DFT results

Crystal & Symmetry & System & Method & Remark & Result \\
\hline
Y2TaNbO8 & C2 & Br substituting for O (site 1 of 4), 1 in 16 & r2SCAN & - & net spin moment of the cell 1 μB \\
HfZrN$_2$Cl$_2$ & R3m & neutral zirconium vacancy defect (Vac$_{Zr}$), 24-atom cell & PBE+D3(BJ) & - & net spin moment of the cell 2 μB; largest spin moment on one atom 0.347 μB \\
FeSi-type osmium monosilicide & P2$_1$3 & neutral silicon vacancy defect (Vac$_{Si}$), 32-atom cell & LDA & - & net spin moment of the cell 0.019 μB; largest spin moment on one atom 0.005 μB \\
WZ aluminum arsenide & - & germanium replacing aluminum (Ge$_{Al}$), 1 in 18 & PBE+D3(BJ) & doubtful & net spin moment of the cell 0.231 μB; largest spin moment on one atom 0.019 μB \\
Ga$_2$AlN$_3$ & Imm2 & mercury replacing gallium (Hg$_{Ga}$), 1 in 10 & LDA & doubtful: the moment doesn't fit the electron count, so bands are partly filled on this k-mesh & net spin moment of the cell 0.626 μB; largest spin moment on one atom 0.126 μB \\
MnV$_2$O$_6$ (manganese metavanadate) & C2/m & neutral oxygen vacancy defect (Va$_{O}$) (site 3 of 3), 27-atom cell & LDA & - & net spin moment of the cell 15 μB; largest spin moment on one atom 4.402 μB \\
Sc$_3$AlN$_4$ & R$\bar{3}$m & neutral scandium vacancy defect (Vac$_{Sc}$) (site 1 of 2), 32-atom cell & PBEsol & doubtful: the moment doesn't fit the electron count, so bands are partly filled on this k-mesh & net spin moment of the cell 1.132 μB; largest spin moment on one atom 0.140 μB \\
Ga$_4$Al$_2$P$_5$As & Pmm2 & neutral phosphorus vacancy defect (Vac$_{P}$) (site 1 of 5), 48-atom cell & PBEsol & doubtful & net spin moment of the cell 0.333 μB; largest spin moment on one atom 0.032 μB \\
AlBN$_2$ & P3m1 & silicon replacing boron (Si$_{B}$) (site 1 of 4), 8.33% Si & r2SCAN+D3(BJ)-ATM & doubtful & net spin moment of the cell 0.360 μB; largest spin moment on one atom 0.011 μB \\
Al2PAs & R3m & Ge substituting for Al (next to 1 As and 3 P), 1 in 14 & MS2 & - & net spin moment of the cell 1 μB; largest spin moment on one atom 0.133 μB \\
LuSH & P4/nmm & neutral hydrogen vacancy defect (Vac$_{H}$), 24-atom cell & RPBE & doubtful: the moment doesn't fit the electron count, so bands are partly filled on this k-mesh & net spin moment of the cell 0.852 μB; largest spin moment on one atom 0.039 μB \\
Ge$_2$SiN$_4$ & Pm & oxygen replacing nitrogen (O$_{N}$) (site 2 of 8), 12.5% O & AM05 & - & net spin moment of the cell 0.955 μB; largest spin moment on one atom 0.302 μB \\
CrSiTe$_3$ (chromium silicon telluride) & R$\bar{3}$ & aluminum replacing silicon (Al$_{Si}$), 1 in 6 & LDA & doubtful: the moment doesn't fit the electron count, so bands are partly filled on this k-mesh & net spin moment of the cell 18.12 μB; largest spin moment on one atom 3.478 μB \\
TaNbO5 & Pmn21 & N substituting for O (next to 2 Ta), 10% N & PW91 & - & net spin moment of the cell 1 μB; largest spin moment on one atom 0.322 μB \\
HfZrO$_4$ (HZO) & P2$_1$/c & neutral zirconium vacancy defect (Vac$_{Zr}$), 36-atom cell & PBEsol & - & net spin moment of the cell 3.921 μB; largest spin moment on one atom 0.439 μB \\
Li$_2$BiSbO$_6$ & R3 & neutral lithium on the bismuth site (Li$_{Bi}$), 40-atom cell & PBEsol & - & net spin moment of the cell 4 μB; largest spin moment on one atom 0.482 μB \\
beta-RuP4 & P-1 & neutral P vacancy (site 6 of 6), 30-atom cell & PW91 & doubtful & net spin moment of the cell 0.331 μB; largest spin moment on one atom 0.141 μB \\
Ga$_3$PO$_7$ & R3m & nitrogen replacing oxygen (N$_{O}$) (1-fold site), 1 in 21 & PBE & - & net spin moment of the cell 1 μB; largest spin moment on one atom 0.555 μB \\
GaInO3 & R32 & Mg substituting for In, 1 in 8 & r2SCAN & - & net spin moment of the cell 1 μB; largest spin moment on one atom 0.065 μB \\
CaCN2 & R-3m & Ga substituting for C, 1 in 8 & LAK & - & net spin moment of the cell 0.975 μB; largest spin moment on one atom 0.243 μB \\
LaTeCl & P4/nmm & barium replacing lanthanum (Ba$_{La}$), 25% Ba & r2SCAN & doubtful: the moment doesn't fit the electron count, so bands are partly filled on this k-mesh & net spin moment of the cell 0.531 μB; largest spin moment on one atom 0.122 μB \\
chalcopyrite magnesium silicon phosphide & I$\bar{4}$2d & neutral silicon on the phosphorus site (Si$_{P}$), 32-atom cell & PBE & - & net spin moment of the cell 0.999 μB; largest spin moment on one atom 0.191 μB \\
WSeS (tungsten sulfoselenide) & P$\bar{6}$m2 & neutral selenium on the tungsten site (Se$_{W}$) (next to 6 Se), 24-atom cell & LDA & doubtful & net spin moment of the cell 0.000 μB; largest spin moment on one atom 0.000 μB \\
2H-silicon carbide & - & indium replacing silicon (In$_{Si}$), 1 in 18 & mBJ & - & net spin moment of the cell 1 μB; largest spin moment on one atom 0.125 μB \\